DFT results

BeCdZn4S2TeSe3 in P1; PBEsol; hole mass (harmonic mean over directions) 0.284 m_e; shear modulus (Hill average) 28.92 GPa; Young's modulus (Hill average) 75.56 GPa; highest zone-centre vibration of the computed cell 497.3 cm⁻¹; energy of mixing from Be2Zn4S2TeSe3 and Cd2Zn4S2TeSe3 in the C2 structure -7.660 meV/atom; Poisson's ratio (Hill average) 0.306